Calculated properties

| Crystal | Case | Theory | Remark | ΔE(free molecule + empty glass → pre-reaction complex) [eV] |
|---|---|---|---|---|
| amorphous SiO2 of ordinary density, built by bond switching | reaction Si-O + HF → Si-F + H-O of one molecule with one Si-O bond, at one 1.64 Å bond picked for a low transition state, with the attacked Si bonded to 4 O, and the leaving O to 2 Si at an angle of 129° to the bond | rev-vdW-DF2 on r²SCAN+rVV10 geometries | not checked against measurements; the glass is a bond-switching model | -0.50 |